First-principles data

Compound & System & Functional & Remark & Al(film)–Pt(electrode) contacts per unit interface area [per nm²] & Shortest Al(film)–Pt(electrode) distance [Å] & Mean contact distance between the film's aluminum and the electrode's platinum atoms [Å] \\
\hline
shorted wurtzite-Al$_{0.67}$Sc$_{0.33}$N (0001) capacitor with Pt(111) as the lower and Au(111) as the upper electrode & 8 cation planes thick, ordered alloy with zigzag chains of the rarer cation, fcc Pt and fcc Au strained to fit the film, abrupt single-domain model, polarized toward the top interface, at the interface that the polarization points away from & r2SCAN+rVV10 & not checked against measurements & 21.7 & 3.01 & 3.04 \\